Computed values

crystal  system  functional  remark  result
Sc(CH₃CH(CH₂)CH₃)Br₂(ad) → ScBr₂(ad) + CH₃CH(CH₂)CH₃(ad) on Al₃Sc(111) (Al/Sc termination)  -  RPBE//rev-vdW-DF2  this method puts whole depositions too far uphill  reaction energy (each species adsorbed separately) 0.19 eV
CH₂CC_ad → CHCC_ad + H_ad on TiSi₂(021) (C49 phase, Si termination, axes b > c > a)  -  RPBE//rev-vdW-DF2  not checked against measurements  reaction energy (each species adsorbed separately) -0.06 eV
clean Ru(0001) surface  reaction [C4H9S]* + HfCp2Cl2 → Cl* + [C4H9S]Hf(C5H5)2Cl (HfCp2Cl2 = dichlorobis(cyclopentadienyl)hafnium) at a full inhibitor layer of butanethiol (bound by BuSH → C4H9S* + ½ H2; 5.7 per nm²), less one molecule per cell,, in-plane cell area 1.57 nm²  optB88-vdW//r2SCAN+rVV10  not checked against measurements  reaction energy (from the separated reactants to the separated products) 1.17 eV
the reaction SiClI3* → SiI3* + Cl* on Si-terminated Mo3Si(110)  -  optB88-vdW//rev-vdW-DF2  not checked against measurements  reaction energy (each species adsorbed separately) -0.23 eV
amorphous WO3 with 4.1 OH per nm² (a model of tungsten's native oxide)  reaction MoOCl4 → MoOCl3* + Cl*, 1.46 nm² cell  HSE06-D3(BJ)//r2SCAN+rVV10  not checked against measurements; one patch of a glass that a learned potential made  reaction energy (from the separated reactants to the adsorbed products) -1.12 eV
AlHBr₂(ads) → AlBr₂(ads) + H(ads) on the Mo(110) surface  -  r2SCAN+rVV10//rev-vdW-DF2  this method puts whole depositions too far uphill  reaction energy (each species adsorbed separately) -0.06 eV
amorphous SiBCN containing 8 atomic percent hydrogen (modeled as Si₂₈B₂₄N₅₄C₈H₁₀)  reaction Si-C + HBr → Si-Br + H-C of one molecule with one Si-C bond, site-averaged over 2 representative bonds  r2SCAN on r2SCAN+rVV10 geometries  the same calculation in r2SCAN+rVV10 missed its lab check on reaction energies; the glass is a bond-switching model; this glass's gap and easiest reactions may be those of defects; many such bonds gave no path  reaction energy (from the free gas and the empty glass, negative if favourable) -0.48 eV
surface reaction HfNCl₂_ads → HfCl₂_ads + N_ads on HfN(100) terminated by both Hf and N atoms  -  r2SCAN+rVV10//rev-vdW-DF2  this method puts whole depositions too far uphill; the program warned about an electronic state  reaction energy (each species adsorbed separately) 2.31 eV